Simulation summary

Within HSE06, the neutral point defect v_{Ag} in Ba2SrAg2 in P4/mbm, #127 (30-atom cell, from the pure elements) (remark: doubtful: it includes the strain energy of another functional's geometry) is found to have an energy of formation of 0.7 eV.
The neutral point defect Va_{S} (site 3 of 6) in MoVS3Se in P3m1, #156 (36-atom cell, from the pure elements) was studied in HSE06+D3(BJ) (remark: doubtful: it includes the strain energy of another functional's geometry), where its energy of formation equals 2.4 eV.
Within r2SCAN, a neutral O vacancy (site 2 of 4) in Ti3GeO8 in P-4m2 (48-atom cell, from the pure elements) is found to have an energy of formation of 5.5 eV.
The neutral point defect v_{P} in NaInP in C2/m, #12 (36-atom cell, from the pure elements) was studied in HSE06 (remark: doubtful: it includes the strain energy of another functional's geometry), where its energy of formation equals 1.9 eV.
The neutral point defect v_{Se} in MgZn5S5Se in P3m1, #156 (48-atom cell, from the pure elements) was studied in HSE06, where its energy of formation equals 3.8 eV.
The neutral point defect v_{In} in Ag12In6Sn in R-3, #148 (38-atom cell, from the pure elements) was studied in PBEsol, where its energy of formation equals 0.3 eV.
Within r2SCAN, the neutral point defect v_{Y} in YFe2O4 in C2/m, #12 (28-atom cell, from the pure elements) is found to have an energy of formation of 7.7 eV.
The neutral point defect Al_{Ti} in TiAl7 in Fm-3m, #225 (32-atom cell, Al-rich) was studied in r2SCAN, where its energy of formation equals 0.2 eV.
Within HSE06, the neutral point defect v_{C} (site 1 of 2) in GeSiC in Cm, #8 (36-atom cell, from the pure elements) (remark: doubtful: it includes the strain energy of another functional's geometry) is found to have an energy of formation of 0.2 eV.
Within WC, the neutral point defect v_{Au} in Au2Sn3 in P63/mmc, #194 (40-atom cell, Sn-rich) (remark: doubtful: it includes the strain energy of another functional's geometry) is found to have an energy of formation of 0.4 eV.
The neutral point defect v_{Li} in cubic lithium sulphide (48-atom cell, S-rich) was studied in r2SCAN, where its energy of formation equals 1.4 eV.
Within PBEsol, a neutral V vacancy in Ti2VAu in P42/mmc (32-atom cell, from the pure elements) (remark: doubtful) is found to have an energy of formation of 2.7 eV.